Calculated properties

Q: What does DFT (PBEsol) give for tetragonal CuFSeSr (P4/nmm) (+1.5% biaxial strain in (001), no Poisson relaxation)?
A: The median energy of the optical transitions is 4.981 eV, the energy relative to the unstrained cell is 3.460 meV/atom and the mean in-plane stress, positive in tension is 2.280 GPa.

Q: What does r²SCAN+D3(BJ) give for trigonal HfS₄Se₆Sn₄ (P3m1) ((0001) biaxial strain, ε = -1%)?
A: The median energy of the optical transitions is 5.053 eV, the energy relative to the unstrained cell is 2.428 meV/atom and the mean in-plane stress, positive in tension is -1.547 GPa.

Q: What does r²SCAN+rVV10 give for GeO (P4/nmm)?
A: The median energy of the optical transitions is 5.526 eV.

Q: What does hybrid DFT (HSE06) give for 2H-tungsten diselenide (P6₃/mmc) (+1.12% shear, axes [11̄00] and [112̄0])?
A: The median energy of the optical transitions is 4.926 eV.

Q: What does DFT (r2SCAN) give for monoclinic LaNbO₆Pb₂ (C2/m)?
A: The median energy of the optical transitions is 6.227 eV.

Q: What does HSE06+BSE give for tetragonal OSb₂Yb₄ (I4/mmm)?
A: The median energy of the optical transitions is 3.456 eV.

Task: estimate the DFT (r2SCAN) result for Ga2Al3InN6 (P1).
Answer: median energy of the optical transitions 8.183 eV

Q: What does rev-vdW-DF2 give for orthorhombic CSe (Pnma) (P = 0.5 GPa)?
A: The median energy of the optical transitions is 3.881 eV.